Calculations on the gas-phase reaction cyclo[CH2CH2CH2CH2CH2CH2] → cyclo[CH2CH2CH2CH2CH2CH] + H with r²SCAN+rVV10//PBE0-D3(BJ) yield a reaction enthalpy at 298 K of 388.5 kJ/mol.

With r²SCAN+rVV10, we obtain for AlN(10-10), with one F on each top Al and one H on each top N, after adsorbing 2.2 HF per nm² (0.93 nm² cell) (remark: a rebuilt layer, which a real surface needn't reach; from a provisional projection) a mean ICOHP of the intact back bonds to Al before the modification (surface N bonded to 1 H of the added atoms) of -5.67 eV and a mean ICOHP of the intact back bonds to Al after the modification (surface N bonded to 1 H of the added atoms) of -5.54 eV.